Simulation summary

At the r2SCAN level, the Be3SiAs2Se2(100) surface (space group P-4m2) (remark: may be polar) shows a surface energy σ of 0.8 J m-2.
According to r2SCAN, the ordered PbZr0.75Ti0.25O3(110) surface (space group Cm) (remark: perhaps lowered by a distortion) has a surface energy σ of 1.0 J m-2.
At the r2SCAN level, the Cs2Se2S(110) surface (space group Pmn21) shows a surface energy σ of 0.2 J m-2.
At the r2SCAN level, the ordered In0.25Al0.75As(211) surface (space group I-42m) shows a surface energy σ of 0.9 J m-2.
At the r²SCAN+U level, the TaCuO3(11-1) surface (space group C2/m) shows a surface energy σ of 0.8 J m-2.
According to r2SCAN, the (112) surface of Mg2InSbN4 (space group I-42m) (remark: may be polar) has a surface energy σ of 2.1 J m-2.
According to r²SCAN+rVV10, the (110) surface of BN (space group F-43m) has a surface energy σ of 3.3 J m-2.
According to r2SCAN, the HfSF(211) surface (space group P213) has a surface energy σ of 0.1 J m-2.
At the r2SCAN level, the IrGaPtSiS2(20-1) surface (space group P21) shows a surface energy σ of 1.1 J m-2.
At the r2SCAN level, the Sn2CuNa3Ge2(010) surface (space group Pmmn) shows a surface energy σ of 0.3 J m-2.
According to r²SCAN+U, the TiPtO4(130) surface (space group Cmmm) (remark: may be polar) has a surface energy σ of 1.5 J m-2.
According to r2SCAN, the AlCsO2(10-1) surface (space group P2/m) has a surface energy σ of 0.4 J m-2.
According to r2SCAN, the Al2Co4MnSc(001) surface (space group I41/amd) has a surface energy σ of 2.2 J m-2.
According to r2SCAN, the (102) surface of LiVN2 (space group I-42d) (remark: may be polar) has a surface energy σ of 1.9 J m-2.
At the r²SCAN+U level, the (010) surface of BiFeO3 (space group Cc) shows a surface energy σ of 0.9 J m-2.
At the r2SCAN level, the AlCs3O3(11-2) surface (space group C2/m) shows a surface energy σ of 0.3 J m-2.
At the r2SCAN level, the ReHg2O5(01-1) surface (space group P-1) shows a surface energy σ of 0.3 J m-2.
According to r²SCAN+rVV10, the (001) surface of Cs4Te2Se3S (space group Pm) has a surface energy σ of 0.3 J m-2.
According to PBEsol, the MoTe3O9(10-11) surface (space group P31c) has a surface energy σ of 0.4 J m-2.
According to r²SCAN+rVV10, the ZnAg2GeTe4(101) surface (space group I-4) has a surface energy σ of 0.4 J m-2.
At the r2SCAN level, the Mo3AlO8(1-10) surface (space group P-1) shows a surface energy σ of 1.6 J m-2.
According to r²SCAN+rVV10, the YTlTe4(111) surface (space group P4/mcc) has a surface energy σ of 0.5 J m-2.
At the r²SCAN+rVV10 level, the NOF3(12-32) surface (space group R3m) (remark: perhaps lowered by a distortion) shows a surface energy σ of 0.1 J m-2.
At the r2SCAN level, the Pa2Th2O9(10-10) surface (space group P-3m1) shows a surface energy σ of 1.1 J m-2.
According to r2SCAN, the NiCo2B(031) surface (space group Pnma) has a surface energy σ of 2.5 J m-2.
At the r2SCAN level, the YK2O2(01-11) surface (space group P-3m1) shows a surface energy σ of 0.2 J m-2.
At the r2SCAN level, the InPt3Fe9LaSrSb36(01-11) surface (space group P3) (spin-unpolarized) (remark: may be polar) shows a surface energy σ of 1.0 J m-2.
At the r2SCAN level, the (001) surface of InSI (space group Pbca) shows a surface energy σ of 0.0 J m-2.
At the r2SCAN level, the (111) surface of NbW3 (space group Fm-3m) shows a surface energy σ of 3.6 J m-2.
According to r2SCAN, the InHf6Sb(111) surface (space group Pm-3) has a surface energy σ of 1.6 J m-2.
At the r2SCAN level, the (30-31) surface of MgHf3B8 (space group P6/mmm) shows a surface energy σ of 3.1 J m-2.
At the r2SCAN level, the InSc2S4(201) surface (space group C2/m) shows a surface energy σ of 0.3 J m-2.